Calculated properties

Q: What does SevenNet-l3i5 (machine-learned potential) give for LaTaN2O (Pbcm)?
A: The volume is 13.4 Å³/atom.

Task: estimate the HSE12s result for a slab cut parallel to the (100) plane of MnAu3 (thickness ≈ 8 Å).
Answer: work function 4.56 eV

Task: estimate the MS1 result for a slab cut parallel to the (100) plane of Ir8Rh (slab thickness ca. 8 Å, Miller indices {110} in the underlying cubic lattice, Ni substitution at the outermost Ir positions).
Answer: density of states within about 0.2 eV of the Fermi level 1.034 states/eV per atom, spin polarisation near the Fermi level 1.78 % and largest spin moment on one atom 0.975 μB

Task: estimate the hybrid DFT (HSE06) result for the (10-10) La3IrNi2Sn3 surface (P-62m, no. 189) (film thickness 6.4 Å).
Answer: density of states within about 0.2 eV of the Fermi level 0.474 states/eV per atom

Task: estimate the hybrid DFT (HSE06) result for a V(Au)× center (site 2 of 3) in HfAu5 (C2/m, no. 12) (supercell of 36 atoms, under gold-rich conditions) (remark: doubtful: it includes the strain energy of another functional's geometry).
Answer: defect formation energy 1.05 eV

Task: estimate the hybrid DFT (HSE06) result for a Br(S) center in La8AsTe4S3 (R-3m, no. 166) (1/6 substitution).
Answer: density of states within about 0.4 eV of the Fermi level 0.355 states/eV per atom

Q: What does DFT (PBEsol) give for the (010) InBiS2 surface (C2/m, no. 12) (film thickness 7.4 Å)?
A: The electron affinity is 4.58 eV.

Q: What does rVV10 give for an atomically thin sheet of Co2AsTe2 (P6_3/mmc, no. 194) (1 ML)?
A: The work function is 4.72 eV.

Task: estimate the hybrid DFT (HSE06) result for the (10-10) Sc3Ru3BP2 surface (P-62m, no. 189) (film thickness 11.3 Å).
Answer: calculated band gap 0.00 eV

Task: estimate the PET-OMat-S (machine-learned potential) result for the (110) surface of MgGa2 (I4/mmm) (4.3 Å film).
Answer: surface energy 0.53 J/m2

Task: estimate the r2SCAN+rVV10 result for a V(Co)× center in CoSeBr (Pmmn, no. 59) (24-atom host supercell).
Answer: density of states within about 0.4 eV of the Fermi level 0.535 states/eV per atom, spin polarisation near the Fermi level -0.58 %, net spin moment of the cell 1.417 μB and largest spin moment on one atom 0.488 μB

Q: What does DFT (r2SCAN) give for S substituting for O in Cu6InO8 (I4/mmm) (1 in 16)?
A: The lattice constant a is 6.544 Å, the lattice constant c is 9.257 Å, the mean distance from the doped site to its 3 nearest neighbours is 2.119 Å and the change in volume per atom is 4.148 %.